First-principles data

Calculations on the Mg1 O3 Ti2(01-18) surface (space group No. 166) with r²SCAN yield an E_surf of 1.65 J m-2.
With r²SCAN, we obtain for the (11-2) surface of Ba2PbWO6 (space group C2/m) an E_surf of 0.43 J m-2.
Calculations on the Ge9 Pt17(110) surface (space group No. 8) with r²SCAN yield an E_surf of 1.14 J m-2.
Calculations on the (011) surface of NiAl6TiO12 (space group P-1) with r²SCAN yield an E_surf of 1.76 J m-2.